Computed values

At the r²SCAN level, antiperovskite Nd3PbN(210) shows a work function φ of 2.88 eV. According to r²SCAN, tau-MnAl(101) (space group P4/mmm) has a r²SCAN adsorption energy E_ads of molecularly adsorbed N2 of -0.20 eV. According to r²SCAN, monoclinic Sr5LaO6 (space group C2/m) has a G-modulus of 59 GPa and an E of 149 GPa. According to r²SCAN, hexagonal ThRu3B2(30-31) (space group P6/mmm) has a surface energy γ of 2.22 J m⁻². According to r²SCAN, Ca3Ni8Pt (space group R-3m) has a bulk modulus K of 123 GPa. At the r2SCAN+rVV10 level, the (20-21) surface of LiAl5 (space group P6/mmm) shows a work function φ of 4.11 eV. According to r²SCAN, orthorhombic SrAu2Al5(101) (space group Immm) has a work function φ of 3.62 eV. At the PBE0 level, Sr3Mg8Mn(PO4)8 (space group P-3) shows a calculated energy gap of 6.15 eV. At the r²SCAN level, AgSbSeO2F6 (space group P21/c) shows an average volume per atom of 15.5 Å^3/atom. At the optB86b-vdW level, monoclinic BiTeSe4 (space group P2/m) shows a sliding energy barrier of 1.53 meV/Å² and an interlayer sliding barrier (at the harder gap if there are two) of 1.53 meV/Å². According to GW (G0W0 from r2SCAN), Nd3NS3 (space group Pnma) (start: r²SCAN) (remark: 4f levels left out) has a calculated energy gap of 2.46 eV. According to G0W0 with spin-orbit coupling, triclinic LaBN2 (space group P-1) has a calculated energy gap of 3.61 eV. At the the study of a defect (r2SCAN, against HSE06's band edges) level, Fe at an interstitial site (Fe_i) in orthorhombic Ru2Si3 shows a formation energy of the defect with the Fermi level at mid-gap, under growth conditions that favour it of 1.56 eV and a ΔEf of the interstitial (EF at mid-gap, μ of the pure element) of 1.43 eV. At the r2SCAN+rVV10 level, tetragonal ordered Hg0.75Zn0.25S (space group I-42m) shows a G-modulus of 17 GPa and an E of 47 GPa. At the LDA level, N at an interstitial site (N_i) in cubic ordered W0.25Mo0.75 (space group Fm-3m) shows an interstitial nitrogen binding energy of -0.06 eV, a relaxation volume of one N interstitial of 7.4 Å³ and a change in total magnetic moment of the cell on adding one N atom of 0.00 Bohr magnetons. According to r²SCAN, hexagonal Mg2Zr3Pd3 (space group P6_3/mcm) has an average volume per atom of 18.8 Å^3/atom.